Simulation summary

Q: What does r2SCAN+rVV10 give for Fm-3m CdF2(111) on P-3m1 CaMg2As2(0001)?
A: The work of separation W$_{sep}$ is 0.962 J/m^2, the shortest interatomic distance across the interface is 1.97 Å and the interface dipole is 0.704 eV.

Q: What does r2SCAN with HSE06 band edges give for AlP(001) covered by Ir (remark: this method failed a lab check: a barrier's change between two contacts on one III–V crystal; this method failed a lab check: a barrier's change between two nitrides or other such compounds on Si or Ge)?
A: The n-type Schottky barrier is 0.606 eV and the p-type Schottky barrier is 1.65 eV.

Task: estimate the HSE06 with r2SCAN's spin-orbit shift result for a bilayer with WTeS on top of PtSeTe.
Answer: calculated energy gap of the bottom layer 1.13 eV and calculated energy gap of the top layer 1.65 eV

Task: estimate the r2SCAN+rVV10 with HSE06 band edges result for TmTl(110) (Pm$\bar{3}$m)/SrO(100) (Fm$\bar{3}$m), lattice match 2 (remark: this method failed a lab check: a barrier's change between two metals on one substrate; 4f levels left out).
Answer: n-type Schottky barrier 0.353 eV and p-type Schottky barrier 4.42 eV